DFT results

* γ-Sn3N4: GGA-PBE elastic stiffness c33 242 GPa, elastic stiffness c44 124 GPa, elastic stiffness c66 124 GPa
* rock-salt EuTe: HSE06 hybrid DFT elastic stiffness c33 85.0 GPa, elastic stiffness c44 16.2 GPa, elastic stiffness c66 16.2 GPa [lab value: C44 = 16.3 GPa (77.6 K)]
* MnBaF4 (Cmc2_1, no. 36): PBE+U elastic stiffness c33 67.7 GPa, elastic stiffness c44 17.4 GPa, elastic stiffness c66 18.6 GPa
* GaCr2C (P6_3/mmc, no. 194): PBE+D3 elastic stiffness c33 349 GPa, elastic stiffness c44 142 GPa, elastic stiffness c66 129 GPa
* α-spodumene (AlLiSi2O6): r2SCAN0 elastic stiffness c33 300 GPa, elastic stiffness c44 109 GPa, elastic stiffness c66 88.6 GPa
* CdSb (Pbca): r2SCAN meta-GGA elastic stiffness c33 74.8 GPa, elastic stiffness c44 15.0 GPa, elastic stiffness c66 23.4 GPa
* antifluorite PbMg2: HSE06 hybrid DFT elastic stiffness c33 77.7 GPa, elastic stiffness c44 34.7 GPa, elastic stiffness c66 34.7 GPa [lab value: C44 = 30.9 GPa]
* Be2C (Fm-3m): PBE0 elastic stiffness c33 613 GPa, elastic stiffness c44 220 GPa, elastic stiffness c66 220 GPa